| formula | case | functional | remark | result |
|---|---|---|---|---|
| gaseous VHEt3 | name: triethylhydridovanadium | binary-encounter-Bethe (BEB) theory on G0W0 levels//ωB97X-D3(BJ) | not checked against measurements | total ionization cross section at an incident electron energy of 8 eV 0.00692 Å²; total ionization cross section at an incident electron energy of 10 eV 0.332 Å²; total ionization cross section at an incident electron energy of 12 eV 1.34 Å²; total ionization cross section at an incident electron energy of 15 eV 3.88 Å²; total ionization cross section at an incident electron energy of 20 eV 9.34 Å²; total ionization cross section at an incident electron energy of 30 eV 17.0 Å² |
| gaseous Pb(OH) | name: hydroxolead | binary-encounter-Bethe (BEB) theory on G0W0 levels//ωB97X-D3(BJ) | not checked against measurements; too low, as an outer core shell is left out | total ionization cross section at an incident electron energy of 8 eV 0.411 Å²; total ionization cross section at an incident electron energy of 10 eV 0.991 Å²; total ionization cross section at an incident electron energy of 12 eV 1.66 Å²; total ionization cross section at an incident electron energy of 15 eV 2.68 Å²; total ionization cross section at an incident electron energy of 20 eV 4.15 Å²; total ionization cross section at an incident electron energy of 30 eV 5.83 Å² |
| gaseous Hf(NH2)(NMe2)2 | name: amidobis(dimethylamido)hafnium | binary-encounter-Bethe (BEB) theory on G0W0 levels//ωB97X-D3(BJ) | not checked against measurements | total ionization cross section at an incident electron energy of 8 eV 0.812 Å²; total ionization cross section at an incident electron energy of 10 eV 2.03 Å²; total ionization cross section at an incident electron energy of 12 eV 3.56 Å²; total ionization cross section at an incident electron energy of 15 eV 6.31 Å²; total ionization cross section at an incident electron energy of 20 eV 11.9 Å²; total ionization cross section at an incident electron energy of 30 eV 19.5 Å² |
| gaseous OsH | name: osmium monohydride | binary-encounter-Bethe (BEB) theory on G0W0 levels//ωB97X-D3(BJ) | not checked against measurements | total ionization cross section at an incident electron energy of 8 eV 0.0798 Å²; total ionization cross section at an incident electron energy of 10 eV 0.632 Å²; total ionization cross section at an incident electron energy of 12 eV 1.57 Å²; total ionization cross section at an incident electron energy of 15 eV 3.05 Å²; total ionization cross section at an incident electron energy of 20 eV 4.92 Å²; total ionization cross section at an incident electron energy of 30 eV 6.92 Å² |
| gaseous TaCl | name: tantalum monochloride | binary-encounter-Bethe (BEB) theory on G0W0 levels//ωB97X-D3(BJ) | not checked against measurements; a ground state's spin is unsure | total ionization cross section at an incident electron energy of 8 eV 0.259 Å²; total ionization cross section at an incident electron energy of 10 eV 1.41 Å²; total ionization cross section at an incident electron energy of 12 eV 2.46 Å²; total ionization cross section at an incident electron energy of 15 eV 4.25 Å²; total ionization cross section at an incident electron energy of 20 eV 6.65 Å²; total ionization cross section at an incident electron energy of 30 eV 9.11 Å² |
| gaseous ZrCp | name: (cyclopentadienyl)zirconium | binary-encounter-Bethe (BEB) theory on G0W0 levels//ωB97X-D3(BJ) | not checked against measurements; a ground state's spin is unsure | total ionization cross section at an incident electron energy of 8 eV 2.16 Å²; total ionization cross section at an incident electron energy of 10 eV 4.00 Å²; total ionization cross section at an incident electron energy of 12 eV 5.81 Å²; total ionization cross section at an incident electron energy of 15 eV 8.44 Å²; total ionization cross section at an incident electron energy of 20 eV 12.3 Å²; total ionization cross section at an incident electron energy of 30 eV 17.1 Å² |
| gaseous Ru(CO)3(OH2) | name: aquatricarbonylruthenium | binary-encounter-Bethe (BEB) theory on G0W0 levels//ωB97X-D3(BJ) | not checked against measurements | total ionization cross section at an incident electron energy of 8 eV 0.107 Å²; total ionization cross section at an incident electron energy of 10 eV 1.04 Å²; total ionization cross section at an incident electron energy of 12 eV 2.12 Å²; total ionization cross section at an incident electron energy of 15 eV 3.54 Å²; total ionization cross section at an incident electron energy of 20 eV 7.06 Å²; total ionization cross section at an incident electron energy of 30 eV 12.5 Å² |
| gaseous Mn2(CO)10 | name: dimanganese decacarbonyl | binary-encounter-Bethe (BEB) theory on G0W0 levels//ωB97X-D3(BJ) | not checked against measurements | total ionization cross section at an incident electron energy of 8 eV 0.0176 Å²; total ionization cross section at an incident electron energy of 10 eV 0.754 Å²; total ionization cross section at an incident electron energy of 12 eV 1.83 Å²; total ionization cross section at an incident electron energy of 15 eV 3.38 Å²; total ionization cross section at an incident electron energy of 20 eV 9.33 Å²; total ionization cross section at an incident electron energy of 30 eV 20.9 Å² |
| gaseous Ru(CO)(N2) | name: carbonyl(dinitrogen)ruthenium | binary-encounter-Bethe (BEB) theory on Hartree-Fock orbitals with an ωB97M-V threshold | not checked against measurements | total ionization cross section at an incident electron energy of 8 eV 0.0454 Å² |
| gaseous AlMe(NMe3) | name: methyl(trimethylamine)aluminium | binary-encounter-Bethe (BEB) theory on G0W0 levels//ωB97X-D3(BJ) | not checked against measurements | total ionization cross section at an incident electron energy of 8 eV 0.967 Å²; total ionization cross section at an incident electron energy of 10 eV 2.07 Å²; total ionization cross section at an incident electron energy of 12 eV 3.17 Å²; total ionization cross section at an incident electron energy of 15 eV 5.21 Å²; total ionization cross section at an incident electron energy of 20 eV 9.29 Å²; total ionization cross section at an incident electron energy of 30 eV 14.9 Å² |